Calculated properties

With HSE06 hybrid DFT, we obtain for Mg4Pd3Cu [Pmmm] a density of states within about 0.4 eV of the Fermi level of 0.296 states/eV per atom.